Within HSE06, AgZnNb3O9 (#9) is found to have a calculated VBM–CBM gap of 2.80 eV.
PuBr3-type dysprosium trichloride was studied in r²SCAN+rVV10, where its volumetric mass density equals 4.76 g cm⁻³ and its formation energy ΔEcp relative to the most competing phases equals -791 meV atom⁻¹. Experimentally, DyCl3 (C2/m) has a density of 3.67 g/cm³ (273 K).
Fe2PtGe (F-43m) was studied in r2SCAN, where its root mean square Fermi velocity equals 6.66 10⁵ m/s and its majority-minus-minority spin difference in the squared Drude plasma frequency Δ(ω_p²) equals 27.1 eV².
Within r2SCAN, Rb2Pd3Te4 (#70) is found to have a magnetization M of 0.00 μB/atom.
MgNbNi2Sb2 (#115) was studied in r2SCAN, where its volumetric mass density equals 7.36 g cm⁻³, its formation energy ΔEcp relative to the most competing phases equals 63 meV atom⁻¹, its E_coh equals 4.15 eV per atom and its DOS(EF) equals 0.60 per eV per atom.
Within HSE06, RbK3Nb3SbO12 (R3m) is found to have a calculated VBM–CBM gap of 3.93 eV.
Within r2SCAN, orthorhombic silicon diphosphide (#55) is found to have a magnetization M of 0.00 μB/atom.
Within time-dependent LDA, GdThRu6B4 (Pmmm) is found to have a main EELS peak energy (TDDFT) of 29.8 eV.